A Re dopant on a C site (Re_C) in 4H-silicon carbide [#186] (4H, C k site, +3 charge state, off-center Re) was studied in r2SCAN, where its interatomic distance from Re to each of its 2nd to 3rd nearest C among the neighbours of Re and of its original site equals 2.48 Å, its Re–C bond-stretching force constant k (2nd–3rd closest C among the neighbours of Re and of its original site) equals 2.2 eV/Å², its rhenium–silicon separation for the 4th closest Si in the combined coordination environment of Re and its unrelaxed site equals 2.69 Å and its stretching constant k(Re–Si) for the 4th nearest Si among atoms neighboring Re or its starting site equals 2.2 eV/Å².